According to hybrid DFT (HSE06), a La-site vacancy (VLa) in hexagonal lanthanum oxide (remark: the host may rearrange around v_La(0)) has a net spin moment (charge 0) of 1 μB. According to hybrid DFT (HSE06), Sn on Hf's site next to a vacancy of Hf in monoclinic HfO2 in P21/c (remark: the host may rearrange around Sn_Hf–v_Hf(-2); Sn_Hf–v_Hf can rearrange into a lower defect) has a net spin moment (charge -2) of 0 μB. According to hybrid DFT (HSE06), a defect pair of a N atom occupying an O lattice site and an In atom occupying a Ga lattice site (NO–InGa) in beta-gallium oxide (remark: In_Ga–N_O(+4) can rearrange into a lower defect; In_Ga–N_O(+4) has rearranged away from the named sites; In_Ga–N_O(+4) may not be converged; the host may rearrange around In_Ga–N_O(+4)) has a net spin moment (charge +4) of 1 μB. According to hybrid DFT (HSE06), a defect pair of a Hf atom occupying an Y lattice site and a Ca atom occupying an Y lattice site (HfY–CaY) in C-type yttrium oxide has a net spin moment (charge +1) of 1 μB, a net spin moment (charge 0) of 0 μB and a net spin moment (charge -1) of 1 μB.